Calculated properties

crystal; space group; case; functional; remark; substitution energy [eV]
monoclinic Cu2CdSiSSe3; Cm, #8; substitutional chlorine on the sulfur site, sublattice concentration 1/4; DFT-r2SCAN; -; 1.6
monoclinic Sr2PbSnO6; P21/c, #14; substitutional bismuth on the lead site, sublattice concentration 1/4; DFT-PBEsol; -; -0.2
tetragonal BaRh2SnAs; I4mm, #107; substitutional zinc on the arsenic site, sublattice concentration 1/5; DFT-HSE06; -; 1.3
NaLaTl2I6; R3; Zn substituting for Na, 1 in 4; DFT-HSE06; -; 2.9
tetragonal AuAgIn4; P4/mmm, #123; substitutional platinum on the silver site, sublattice concentration 1/4; r²SCAN+SOC; -; -1.6
cubic YAgPd6O8; Pm-3, #200; substitutional nitrogen on the oxygen site, sublattice concentration 1/16; DFT-PBEsol; -; 2.5
cubic LaYPdCu; F-43m, #216; substitutional silver on the copper site, sublattice concentration 1/8; MACE-MPA-0 (machine-learned potential); -; -0.2
cubic TiMo2Al; F-43m, #216; substitutional nickel on the aluminum site, sublattice concentration 1/16; DFT-PBEsol; doubtful; -0.2
cubic AuZnGe; F-43m, #216; substitutional aluminum on the zinc site, sublattice concentration 1/8; PET-OMat-S (machine-learned potential); -; -0.3
tetragonal V5Se4; I4/m, #87; substitutional silicon on the vanadium site (12-fold site), sublattice concentration 1/15; r²SCAN+SOC; doubtful: it includes the strain energy of another functional's geometry; 0.8
tetragonal YRh4Si2; P42/mnm, #136; substitutional antimony on the silicon site, sublattice concentration 1/8; r²SCAN+SOC; doubtful: it includes the strain energy of another functional's geometry; 1.3
alpha′-digallium trisulfide; Cc, #9; substitutional tellurium on the gallium site (site 1 of 2), sublattice concentration 1/24; DFT-PBEsol; -; 3.2
rhombohedral LiLuS2; R-3m, #166; substitutional phosphorus on the sulfur site, sublattice concentration 1/14; r²SCAN+D4; -; 3.5
rhombohedral SrIrZnSn; R3m, #160; substitutional indium on the tin site, sublattice concentration 1/8; DFT-r2SCAN; -; 0.3
RhPCl2; -; substitutional arsenic on the phosphorus site in a sheet, sublattice concentration 1/9; DFT-PBEsol; -; 0.7
tetragonal NdBi2O4I; P4/mmm, #123; substitutional cerium on the neodymium site, sublattice concentration 1/4; MACE-MPA-0 (machine-learned potential); -; -0.6
hexagonal Nb3S4; P63/m, #176; substitutional potassium on the niobium site, sublattice concentration 1/12; DFT-HSE06; -; 3.0
Al4PAsSb2; P3m1; Ti substituting for Al (next to 1 As and 3 Sb), 1 in 36; SevenNet-l3i5 (machine-learned potential); -; 0.3
SrRh6GeAs3; P-6m2; Sb substituting for As, 1 in 9; PET-MAD-S 1.6 (machine-learned potential); -; 0.4
ZrTaCo4; F-43m; Al substituting for Co, 1 in 16; DFT-HSE06; doubtful: it includes the strain energy of another functional's geometry; -0.8
Bi3Se4; R-3m; Sn substituting for Bi (site 2 of 2), 1 in 12; DFT (LDA); doubtful: it includes the strain energy of another functional's geometry; -0.5
Sc6AlSn; P4/mmm; Pb substituting for Sn, 1 in 4; PET-OMAD-S (machine-learned potential); -; 0.6
orthorhombic Ag2GeS3; Cmc21, #36; substitutional selenium on the sulfur site (next to 1 Ge), sublattice concentration 1/24; rMS-RPBEl; doubtful: it includes the strain energy of another functional's geometry; 0.1
trigonal CoAgAl3; P3m1, #156; substitutional tin on the aluminum site (8-fold site), sublattice concentration 1/18; DFT-HSE06; -; 0.5